{"compound": "rock-salt ZrN", "space_group": "Fm-3m", "method": "DFT (PBE)", "formation energy [eV/atom]": -1.97, "expt.": "formation enthalpy = -87 kcal/mol (298 K)"}
{"compound": "chalcopyrite AgGaS2", "system": "at 2 GPa", "method": "DFT (PBEsol)", "theoretical band gap [eV]": 1.01, "expt.": "AgGaS2 (I-42d) at ambient pressure: band gap = 2.62 eV (298 K)"}
{"compound": "Y3Sc2InN6", "space_group": "Cm", "method": "r2SCAN meta-GGA", "density [g/cm³]": 5.782, "mean distance to the nearest neighbour [Å]": 2.312, "lattice constant a [Å]": 14.72, "lattice constant b [Å]": 3.345, "lattice constant c [Å]": 6.650, "β of the conventional cell [°]": 103.0}
{"compound": "InGa5N5Sb", "space_group": "P3m1", "method": "MACE-MPA-0 (machine-learned potential)", "lowest optical phonon at the zone centre (negative if imaginary) [cm⁻¹]": 25.87}
{"compound": "zincblende CoN", "method": "DFT (PBE)", "remark": "without LO-TO splitting", "highest zone-center phonon [cm-1]": 609}
{"compound": "MgSnN2", "space_group": "P3m1", "system": "at 10 GPa", "method": "PET-OMAD-S (machine-learned potential)", "lowest optical phonon at the zone centre (negative if imaginary) [cm⁻¹]": 119.0}
{"compound": "Hf3V3Al6C10", "space_group": "P-3m1", "method": "DFT (PBEsol)", "density of states within about 0.4 eV of the Fermi level [states/eV per atom]": 0.230}
{"compound": "wurtzite CdSe", "space_group": "P63mc", "system": "uniaxial ε_[0001] = +3%, ε_⊥ = 0", "method": "DFT (PBEsol)", "remark": "without LO-TO splitting", "highest zone-center phonon [cm-1]": 172}
{"compound": "In2S2Te", "space_group": "I4/mmm", "method": "PBE+D3(BJ)", "volume [Å³/atom]": 23.6}
{"compound": "TiWO5", "space_group": "I4mm", "method": "MACE-MPA-0 (machine-learned potential)", "remark": "without LO-TO splitting", "highest zone-center phonon [cm-1]": 919}
{"compound": "W3GeSi5", "space_group": "Cm", "system": "uniaxial ε_[010] = +3%, ε_⊥ = 0", "method": "DFT (PBEsol)", "remark": "doubtful", "density of states within about 0.2 eV of the Fermi level [states/eV per atom]": 0.106}
{"compound": "MgGeN2", "space_group": "R3m", "method": "PBEsol+D3(BJ)", "formation energy [eV/atom]": -0.65}